Computed values

Formula  Symmetry  Case  Method  Remark  Result
B-doped wurtzite AlN with B on 16.7% of cation sites, confined to alternate (0001) planes  -  stress-free, Al40B8N48 cell  HSE06 hybrid DFT  the same calculation in r2SCAN+rVV10 missed its lab check  εxx^∞ (x ⊥ c) 4.27; ε∞ (E ∥ c) 4.40
Ru₂Si  Pnma, orthorhombic  isolated 0.4 nm thick (010) slab, 2 atomic layers, 300 K, current along [001]  r2SCAN meta-GGA  not checked against measurements; very sensitive to the Fermi level  ballistic conductance per unit width 1.28 G₀/nm; Sharvin conductance per unit area 0.247 ×10¹⁵ S/m²; area-normalized ballistic conductance relative to bulk 0.457; electrical conductivity normalized to the bulk value for the same constant relaxation time 0.400
amorphous indium gallium zinc oxide with an atomic ratio of In:Ga:Zn = 1:4:1  -  O atom (bonded to 2 Ga and 1 Zn; 3.60 Å from the defect) at an O vacancy (charge 0; the missing O was bonded to 1 In and 1 Ga; nearest metals Ga at 1.6 Å, In at 1.7 Å, Ga at 2.8 Å, Zn at 3.0 Å and Ga at 3.7 Å)  r2SCAN meta-GGA  not checked against measurements; a learned potential made the glass; with the core hole its sign may differ  initial-state chemical shift of the O 1s binding energy from its mean in the defect-free film -0.33 eV; O 1s binding energy shift in the initial-state approximation, relative to the same atom without the defect 0.10 eV
CpH adsorbed on Si-terminated MnP-type RhSi(011) (axes b < a < c)  -  -  RPBE//rev-vdW-DF2  the same calculation in rev-vdW-DF2 missed its lab check  ΔE_ads (negative for stable adsorption) -0.64 eV; ΔE_form (ref. CH₄(g) and H₂(g)) 5.86 eV
monoclinic HfO2  P21/c  vacancy of O next to interstitial H, charge -2, at a 4-fold site of O, C1 symmetry, local vibrational mode: the 2nd highest of 3  HSE06 at r²SCAN's lattice  -  harmonic vibrational wavenumber 1243 cm-1
gaseous Te(SiMe3)2  -  name: bis(trimethylsilyl)tellurium  ωB97M-V//ωB97X-D3(BJ)  -  E(cation//cation) − E(cation//neutral) -0.34 eV
gaseous SiMe3Br  -  name: bromotrimethylsilane  ωB97X-D3(BJ)  -  distance from central Si to ligand C 1.861 angstrom; r(Si-Br) 2.242 angstrom; bromine–silicon–carbon angle 107 °; C–Si–C angle 112 °
rutile SnO2  P42/mnm  Ga on Sn's site next to Sb on Sn's site, charge 0  r2SCAN meta-GGA  such values missed their lab check, which had only other elements  Sn 3d XPS binding energy shift from the pristine host (initial-state approximation, one atom 4.7 Å away from the defect center) -0.15 eV; Sn 3d XPS binding energy shift from the pristine host (initial-state approximation, one atom 4.8 Å away from the defect center) 0.24 eV
layered hexagonal (held flat) Ga0.75Sc0.25N with La on 4.17% of the cation sites  -  stress-free, one quasi-random Ga34Sc12La2N48 cell  DFT (PBEsol)  not checked against measurements  energy relative to the wurtzite phase 241.4 meV per formula unit
α-Ga₂O₃  R3̄c, rhombohedral  P_{Ga} defect  r2SCAN meta-GGA  this charge state isn't settled  nearest-neighbor P-O distance (charge state +2) 1.68 angstrom; P displacement from the ideal lattice site, charge state +2 0.15 angstrom; nearest-neighbor P-O distance (charge state +1) 1.61 angstrom; P displacement from the ideal lattice site, charge state +1 0.22 angstrom; nearest-neighbor P-O distance (charge state 0) 1.70 angstrom; P displacement from the ideal lattice site, charge state 0 0.27 angstrom
gas-phase dissociative ionization e⁻ + Nb(OMe)2 → Nb(OMe)⁺ + OCH3 + 2 e⁻  -  -  B2GP-PLYP-D3(BJ)//ωB97X-D3(BJ)  not checked against measurements  thermochemical threshold at 0 K 11.35 eV
atomic H adsorbed on Mo(321) precovered with 10.8 H per nm²  -  1.67 nm² cell  RPBE//rev-vdW-DF2  the same calculation in rev-vdW-DF2 missed its lab check on clean surfaces; the clean surface's cell may differ in width  coverage-induced change in adsorption energy from the clean surface (positive if weaker) 0.44 eV
δ-Ni₂Si(100) slab in which one Ni atom 0.7 Å below the Ni-terminated surface is replaced by Cu  -  axes b < a < c  RPBE on rescaled rev-vdW-DF2 geometries  the same calculation in rev-vdW-DF2 missed its lab check on pure metals; the clean slab may be magnetic  reaction energy for substituting Cu for Ni, consuming solid Cu and forming ferromagnetic solid Ni 0.40 eV
reaction EtCpH* → (EtCp)* + H* on Al/Co-terminated CoAl(110)  -  EtCpH: 1-ethylcyclopentadiene  rev-vdW-DF2  not checked against measurements  ΔE of reaction with adsorbates at infinite separation -0.24 eV
Hf₀.₅Zr₀.₅O₂ in the tetragonal P42/nmc structure with Ca replacing 3.12% of the cations, charge-balanced by vacancies on 1.56% of the O sites  -  clamped to the polar phase's (111) plane at +1% biaxial strain, in its own lowest orientation, one quasi-random Zr16Hf15CaO63 cell  r²SCAN+rVV10  this method missed its lab check  energy relative to the polar o-phase (Pca2_1) film 31.0 meV per formula unit
clean Cu(111)  -  ordered monolayer of the alkyne C12H5F17 (R-C≡CH → RCC* + ½ H2, R = 1H,1H,2H,2H-perfluorodecyl), 3.64 molecules per nm², 2 per cell  optB88-vdW on rev-vdW-DF2 geometries  not checked against measurements; noisy by about 0.05 eV  bare-surface work function Φ0 5.06 eV
gas-phase dissociative ionization e⁻ + GaMe(NHtBu) → GaMe⁺ + NHtBu + 2 e⁻  -  -  ωB97M-V//ωB97X-D3(BJ)  not checked against measurements  thermochemical threshold at 0 K 9.61 eV
*SiI₄ → *SiI₃ + *I on t-MoSi₂(112) (tetragonal phase, Si-terminated)  -  -  rev-vdW-DF2  this method missed its lab check; an adsorbate has partly split; the saddle is mainly another motion than the bond's breaking  forward activation barrier from the adsorbed reactant 0.67 eV
clean Si(111)-2×2 with adatoms  -  reaction SiH3Cl(g) → SiH3* + Cl* (dissociative adsorption; SiH3 goes to the Si rest atom and Cl to the Si adatom) at an adatom and the nearest rest atom (bare Si and bare Si), 1.54 nm² cell  transition-state theory on HSE06-D3(BJ)//r²SCAN+rVV10  r2SCAN+rVV10 missed its lab check on barriers  log10 k for the surface reaction of the adsorbed reactant (k in s⁻¹, 800 °C) 10.7; log10 k for the surface reaction of the adsorbed reactant (k in s⁻¹, 1000 °C) 10.8
Si₂H₆* → 2 SiH₃* on acac-precovered Ir(111) (1.9 acac/nm²)  -  1.61 nm² cell, acac: acetylacetonate  r²SCAN+rVV10//rev-vdW-DF2  not checked against measurements; an adsorbed state may be short-lived; only a state on top of the layer, and a chemisorbed one may have been missed; it may split as it lands; a bond is so stretched that an adsorbate may be little more than its pieces  ΔE of reaction with adsorbates at infinite separation -4.51 eV
Si–O bond scission by H₃PO₄ in water for the SiH₃–OSiH₃ cluster model of hydrogen silsesquioxane (HSQ)  -  3 further explicit waters, etchant at 1 mol/L, direct path with no adduct  ωB97M-V/SMD//B3LYP-D4  this method missed its lab check  relative electronic energy of the pre-reactive complex (separated reactants set to zero) -25.5 kJ/mol; electronic energy of the transition state relative to the separated reactants (Si-O forms, Si-O breaks and 3 H transfers) 8.9 kJ/mol; Eel(product complex) − Eel(separated reactants) -29.1 kJ/mol
orthorhombic antipolar HfO₂ (space group No. 61, Pbca) containing strontium on 3.12% of its cation sites and charge-balancing oxygen vacancies on 1.56% of its O sites  -  clamped to the polar phase's (001) plane at +1% biaxial strain, in its own lowest orientation, one quasi-random Hf31SrO63 cell  HSE06 on r²SCAN+rVV10 geometries  not checked against measurements  calculated band-gap energy (counting any defect levels) 5.9 eV
baddeleyite-type (P21/c) ZrO₂ with Y substituting 6.25% of the cations, dopant-compensating vacancies on 1.56% of the O sites and additional uncompensated vacancies on 3.12% of the O sites  -  stress-free, one quasi-random Zr30Y2O61 cell  r²SCAN+rVV10  not checked against measurements  K_VRH 163 GPa; Hill-averaged shear modulus 80 GPa
Si (Fd-3m) with Ga on 0.781% of the Si sites (3.9×10²⁰ cm⁻³)  -  periodic array of neutral dopants, at the undoped r2SCAN lattice, no spin-orbit coupling  LAK on r²SCAN geometries  the same calculation in HSE06 missed its lab check  calculated carrier-induced bandgap shift at matched hole density (undoped host, uniform neutralising background) 0.008 eV; m*_opt (undoped host + jellium, same hole concentration) 0.361 m_e; unscreened plasma energy Ep of the host crystal with the same hole density compensated by jellium instead of dopant ions 1.22 eV